{"formula": "tetragonal La2Cu3AuAs4", "sg": "P-4m2, #115", "xc": "r2SCAN meta-GGA", "real part of the dielectric function at 633 nm": 5.1, "ε2 at 633 nm": 24}
{"formula": "rhombohedral Ba2LaIr", "sg": "R3m, #160", "xc": "r2SCAN meta-GGA", "real part of the dielectric function at 633 nm": 0.94, "ε2 at 633 nm": 11}
{"formula": "Y2Cu3Au", "sg": "Fmmm", "xc": "r2SCAN meta-GGA", "real part of the dielectric function at 633 nm": -13, "ε2 at 633 nm": 8.7}
{"formula": "orthorhombic Ag2Al", "sg": "Pnma, #62", "xc": "r2SCAN meta-GGA", "real part of the dielectric function at 633 nm": -13, "ε2 at 633 nm": 16}
{"formula": "Ni8RhTe8", "sg": "Fm-3m", "xc": "r2SCAN meta-GGA", "real part of the dielectric function at 633 nm": -4.6, "ε2 at 633 nm": 19}
{"formula": "tetragonal HfPd5In4", "sg": "P4/mmm, #123", "xc": "r2SCAN meta-GGA", "real part of the dielectric function at 633 nm": -7.9, "ε2 at 633 nm": 11}
{"formula": "monoclinic Y4Pd2Zn5", "sg": "P2/m, #10", "xc": "r2SCAN meta-GGA", "real part of the dielectric function at 633 nm": -8.3, "ε2 at 633 nm": 14}
{"formula": "hexagonal NbCoIr", "sg": "P6_3/mmc, #194", "xc": "r2SCAN meta-GGA", "real part of the dielectric function at 633 nm": 15, "ε2 at 633 nm": 35}
{"formula": "tetragonal SrMg2ZnGa", "sg": "I4mm, #107", "xc": "r2SCAN meta-GGA", "real part of the dielectric function at 633 nm": -13, "ε2 at 633 nm": 17}
{"formula": "Ca2YPd2", "sg": "P4/mbm", "xc": "r2SCAN meta-GGA", "real part of the dielectric function at 633 nm": -4.3, "ε2 at 633 nm": 15}
{"formula": "tetragonal Y5Ni2Bi", "sg": "I4/mcm, #140", "xc": "r2SCAN meta-GGA", "real part of the dielectric function at 633 nm": -2.2, "ε2 at 633 nm": 16}
{"formula": "tetragonal TaIr5Al4", "sg": "P4/mmm, #123", "xc": "r2SCAN meta-GGA", "real part of the dielectric function at 633 nm": 2.0, "ε2 at 633 nm": 19}